With harmonic transition-state theory on optB88-vdW//rev-vdW-DF2, we obtain for the reaction Ru(PhEt)(chd)* + O* → Ru(cyclo[CH2CHCHCHCHCH])(PhEt)* + OH* on Ru(0001) (PhEt: ethylbenzene, chd: 1,3-cyclohexadiene) (remark: the same calculation in rev-vdW-DF2 missed its lab check on barriers) a log10 of the forward rate constant in s⁻¹ (200 °C, per site at unit coverages) of -6.4, a log10 of the forward rate constant in s⁻¹ (300 °C, per site at unit coverages) of -3.0, a log10 of the forward rate constant in s⁻¹ (400 °C, per site at unit coverages) of -0.5 and a log10 of the backward rate constant in s⁻¹ (300 °C, per site at unit coverages) of -15.0. With optB86b-vdW, we obtain for a 4-layer stack of BN in Ab Ca Bc Cb stacking (sites lettered from the bottom, anions in capitals) (remark: not checked against measurements) a spacing between the facing atomic planes of layers 1 and 2 (from the bottom) of 3.258 Å, a spacing between the facing atomic planes of layers 2 and 3 (from the bottom) of 3.247 Å and a spacing between the facing atomic planes of layers 3 and 4 (from the bottom) of 3.271 Å. Calculations on an O atom (bonded to 1 In, 1 Ga and 1 Zn; 1.94 Å from the defect) at interstitial H (charge +1; as a hydroxyl; nearest metals Ga at 2.3 Å, Zn at 2.5 Å, Zn at 2.5 Å, In at 2.6 Å and Zn at 2.7 Å) in InGaZnO₄ in the amorphous state with LAK on r²SCAN geometries (remark: such values missed their lab check; a learned potential made the glass) yield a quadrupole coupling C_Q of ¹⁷O of 4.72 MHz. With ωB97M-V//ωB97X-D3(BJ), we obtain for gas-phase decomposition of the GeCl(OH)⁻ anion to OH⁻ and neutral GeCl (remark: not checked against measurements) a dissociation energy at 0 K of 3.48 eV. Calculations on decomposition of adsorbed SiCl₂CH₂CHCH₂ to adsorbed CH₂CHCH₂ and adsorbed SiCl₂ on Ni/Si-terminated NiSi(111) with harmonic transition-state theory on RPBE//rev-vdW-DF2 (remark: the saddle has no imaginary mode on a rigid slab) yield a log10 of the forward rate constant in s⁻¹ (200 °C) of -2.2, a log10 of the forward rate constant in s⁻¹ (300 °C) of 0.4, a log10 of the forward rate constant in s⁻¹ (400 °C) of 2.3 and a log10 of the backward rate constant in s⁻¹ (300 °C, per site at unit coverages) of -4.3. Calculations on a substitutional sodium impurity at the barium site in tetragonal barium titanate with hybrid DFT (HSE06) (remark: the perfect host is probably unstable at 0 K; not checked against measurements) yield a highest stable charge of 1 e and a lowest stable charge of -1 e. With rev-vdW-DF2, we obtain for the Mo(CO)₂(NO)* fragmentation step giving Mo(CO)(NO)* + CO* on an Mo(321) slab (remark: this method puts whole depositions too far uphill) a reaction energy (each species adsorbed separately) of -0.04 eV. Calculations on a substitutional sodium impurity at the indium site in indium antimonide-I with r²SCAN+rVV10 (remark: this charge state isn't settled) yield a distance from the Na atom to its nearest neighbour, Sb (charge 0) of 2.92 Å, a displacement of the Na atom from the lattice site (charge 0) of 1.33 Å, a distance from the Na atom to its nearest neighbour, Sb (charge -2) of 3.02 Å and a displacement of the Na atom from the lattice site (charge -2) of 2.48 Å. With rev-vdW-DF2, we obtain for an adlayer of Cp on Al/Rh-terminated RhAl(110) (1.77 nm² cell) (remark: not checked against measurements; a forced packing, past saturation) a mean formation energy per adsorbate (4.5 per nm², against CH4(g) and H2(g)) of 5.68 eV. Calculations on the etch reaction ZrF4(s) + 4 NH3(g) → Zr(NH2)4(g) + 4 HF(g) of bulk ZrF4 (C2/c) with rev-vdW-DF2//r²SCAN+rVV10 (remark: only r2SCAN+rVV10 has a lab check's verdict) yield an overall reaction energy per atom removed of 7.01 eV. With harmonic transition-state theory on optB88-vdW//rev-vdW-DF2, we obtain for the surface reaction CH₃CC* → CH₂CC* + H* on the Si-terminated PtSi(011) surface (axes b < a < c) (remark: the same calculation in rev-vdW-DF2 missed its lab check on barriers) a log10 of the forward rate constant in s⁻¹ (200 °C) of 0.4, a log10 of the forward rate constant in s⁻¹ (300 °C) of 2.4, a log10 of the forward rate constant in s⁻¹ (400 °C) of 3.8 and a log10 of the backward rate constant in s⁻¹ (300 °C, per site at unit coverages) of 1.2. Calculations on O interstitial in amorphous In-Ga-O (In:Ga = 1:5) (at a site where it rests at charge 0 as a peroxide ion, with O bonded to Ga at 1.96 Å, Ga at 1.98 Å, and O bonded to In at 2.06 Å, In at 2.26 Å, Fermi level at the conduction band minimum, against ½O2) with DFT (r2SCAN) (remark: a learned potential made the glass; not checked against measurements, and a related check on crystals missed; one site in one model) yield a formation energy (charge 0) of 0.97 eV and a formation energy (charge -2) of -1.41 eV. Calculations on the etch step (*Si)(*SiH)2SiH + CF3(g) → (*Si)(*SiH)2Si• + CHF3(g) (CF3• taking H) on (110)-oriented silicon in which every top surface atom carries one H atom (1.25 nm² cell) with transition-state theory on HSE06-D3(BJ)//r²SCAN+rVV10 (remark: this method missed its lab check on barriers; semilocal DFT tends to lower or remove radicals' barriers) yield a log10 of the rate of crossing the barrier in s⁻¹ (from the gas at 1 Torr, per free site, 25 °C) of 3.5, a log10 of the rate of crossing the barrier in s⁻¹ (from the gas at 1 Torr, per free site, 250 °C) of 3.1 and a log10 of the rate of crossing the barrier in s⁻¹ (from the gas at 1 Torr, per free site, 600 °C) of 3.1. With r²SCAN+rVV10, we obtain for SiH3Me adsorbed on α-cristobalite SiO2(101) with 4.9 single silanols per nm² (coverage 0.61 per nm², intact) a deformation energy of the surface of 0.02 eV, a deformation energy of the adsorbate of 0.01 eV, an interaction energy of the deformed adsorbate and surface of -0.35 eV and a nonlocal dispersion term of the adsorption energy of -0.16 eV. With r²SCAN on HSE06 geometries, we obtain for Y on Si's site in beta-Si3N4 (P63/m) (charge +1, spin 1, about Cs symmetry, nucleus: Si with 4 N at 1.69 to 1.78 Å, 1.78 Å from the atom with the most spin) (remark: the isotropic part lacks core polarization) an isotropic ²⁹Si hyperfine coupling a of 19.0 MHz and an axial ²⁹Si hyperfine coupling b (A∥ = a + 2b) of -0.84 MHz. With DFT (r2SCAN), we obtain for Pca2₁ HfO₂ ((101) film at -2% biaxial strain, single domain, axis 1 the long one and 3 along the polarization as counted from fluorite) (remark: not checked against measurements) a piezoelectric constant d33,f of a clamped film (along its normal) of -5.60 pm/V. Calculations on the cleavage of adsorbed CNH₂ into adsorbed CNH and one H adatom on the Si-terminated (021) face of TiSi₂ in the C49 structure (lattice constants ordered a < c < b) with rev-vdW-DF2 yield a N-H distance in the transition state (breaking bond) of 1.56 Å, a magnitude of the transition state's imaginary frequency (rigid slab) of 747 cm-1, a net Bader charge on the adsorbate in the transition state of -1.49 e and a zero-point correction to the forward barrier of -0.23 eV. Calculations on an O atom (bonded to 2 In, 1 Ga and 1 Zn; to 2 In and 1 Ga without the defect; 2.00 Å from the defect) at interstitial H (charge -1; as a hydroxyl; nearest metals Ga at 2.4 Å, In at 2.4 Å, Zn at 2.6 Å, In at 2.8 Å and In at 3.1 Å) in amorphous In-Ga-Zn oxide (In:Ga:Zn = 10:1:1) with HSE06 on r²SCAN geometries (remark: such values missed their lab check; a learned potential made the glass; metals trap two of the electrons, and in HSE06 such forms are almost never as stable as charge +1; includes a lasting rearrangement of the glass) yield a quadrupole coupling C_Q of ¹⁷O of 2.93 MHz. Calculations on a pair made of a substitutional sulfur impurity at the oxygen site and a substitutional lithium impurity at the zinc site in B4 zinc oxide (charge -1, atom: Li with 3 O at 1.93 to 1.94 Å and 1 S at 2.27 Å, part of the defect) with DFT (r2SCAN) yield a Bader charge of Li (ground state) of 0.84 e. Calculations on Cl in fcc Cu (at the Σ3 (112)[11̄0] STGB) (substituting for Cu, 1.6 solute atoms per nm²) with DFT (r2SCAN) yield a shortest Cl-Cu distance of 2.40 Å, a Bader charge of the Cl solute of -0.61 e and an expansion normal to the boundary, relative to the clean one of 0.22 Å. Calculations on one impact of a neutral 25 eV Ar atom on chlorine-terminated Si₀.₅Ge₀.₅ (100) in the 2×1 reconstruction with singly capped dimer atoms (incident along the normal, on a line that passes 0.53 Å from Cl 2.0 Å above the top and 1.22 Å from Ge at the top, slab at 0 K, at the moment of the greatest force on the projectile) with RPBE on r²SCAN geometries (remark: not checked against measurements; one trajectory, not a mean) yield a potential energy (relative to the slab at rest and the projectile far away) of 12.77 eV. With r²SCAN+rVV10, we obtain for an adsorbed antimony cluster of 4 atoms on single-layer WS₂ (lowest form found, unreacted with the surface) (remark: this method missed its lab check) a binding energy per atom against isolated adatoms (positive if bound) of 2.17 eV, an energy to detach one atom as an isolated adatom of 3.62 eV, a binding energy per atom against free atoms (positive if bound) of 2.41 eV and an energy to split into adsorbed clusters of 2 and 2 atoms of 3.32 eV. With transition-state theory on rev-vdW-DF2//r²SCAN+rVV10, we obtain for bis(cyclopentadienyl)ruthenium adsorbed on clean TiN(100) (1.16 nm² cell, gas at 10 Pa) (remark: not checked against measurements) a log10 of the equilibrium fractional coverage by the intact molecule, ignoring reactions (250 °C) of -6.9. With r²SCAN+rVV10, we obtain for SiH4 adsorbed on hydroxylated monoclinic ZrO2(001), with 7.5 bridging OH per nm² (coverage 0.93 per nm², intact) a deformation energy of the surface of 0.01 eV, a deformation energy of the adsorbate of 0.01 eV, an interaction energy of the deformed adsorbate and surface of -0.35 eV, a nonlocal dispersion term of the adsorption energy of -0.17 eV, a zero-point energy change on adsorption of 0.04 eV and a highest harmonic wavenumber of the adsorbate of 2261 cm-1. Calculations on CH₃OH* → CH₃O* + H* on Rh(111) already carrying 9.9 × 10¹⁴ CO/cm² (1.01 nm² cell) with rev-vdW-DF2 (remark: not checked against measurements) yield a reaction energy (each species adsorbed separately) of 0.48 eV. Calculations on dissociative electron capture by gaseous AsH(NH₂) to give As(NH₂)⁻ and atomic hydrogen with r²SCAN-D4//ωB97X-D3(BJ) (remark: not checked against measurements) yield a thermochemical threshold energy at 0 K of 2.21 eV. Calculations on gaseous RuH2(CO)2 (name: dicarbonyldihydridoruthenium) with ωB97X-D3(BJ) yield a zero-point energy of 0.877 eV, a lowest harmonic wavenumber of 78 cm-1 and a highest harmonic wavenumber of 2255 cm-1. Calculations on the gas-phase reaction SnH2 → Sn + H2 with ωB97M(2)//PBE0-D3(BJ) (remark: not checked against measurements; spin-orbit coupling is treated only roughly) yield a reaction enthalpy at 298 K of 57.4 kJ/mol. Calculations on polar orthorhombic ZrO₂ (space group 29) with cation-site Ba at 3.12% and compensating O vacancies on 1.56% of the O sublattice ((111) film at +3% biaxial strain, one quasi-random Zr31BaO63 cell) with DFT (PBEsol) (remark: not checked against measurements) yield a lattice constant a of 5.342 Å, a lattice constant b of 5.118 Å and a lattice constant c of 5.143 Å. With transition-state theory on optB88-vdW//r²SCAN+rVV10, we obtain for the reaction O-H* + MoO2Cl2 → O-MoO2Cl* + HCl at a full inhibitor layer of pyridine (bound by pyridine → pyridine*; 0.9 per nm²) on amorphous Al₂O₃ with 7.2 OH/nm² (1.11 nm² cell, gas at 10 Pa) (remark: not checked against measurements; one patch of a glass that a learned potential made; the slab has a lower form; with estimated vibrations) a log10 of the net rate per site in s⁻¹, ignoring competing reactions (250 °C) of 4.2, a log10 of the net rate per site in s⁻¹, ignoring competing reactions (400 °C) of 4.2 and a log10 of the net rate per site in s⁻¹, ignoring competing reactions (550 °C) of 4.0. With DFT-LDA, we obtain for w-Ga₀.₇₅Sc₀.₂₅N:Y with Y at 8.33% of cation sites (stress-free, one quasi-random Ga32Sc12Y4N48 cell, single domain) (remark: not checked against measurements) a piezoelectric constant e33 of 2.07 C/m², a piezoelectric constant e31 of -0.60 C/m², a piezoelectric constant e15 of -0.31 C/m² and a piezoelectric constant e31,f of a clamped film of -1.76 C/m². Calculations on a shorted capacitor of tetragonal (P4mm) KNbO3 (001) between Al(001) electrodes (16 cation planes thick, ending in NbO2 below and KO above, fcc Al strained to fit the film, abrupt single-domain model, polarized away from the top interface) with r²SCAN+rVV10 (remark: not checked against measurements; an electrode reconstructed; sensitive to the k-mesh; carriers spilled into the film in r2SCAN+rVV10, so barriers and fields reflect a pinned band edge, not the interface) yield an out-of-plane electric field in the film (negative if it opposes the polarization) of -1.3 MV/cm.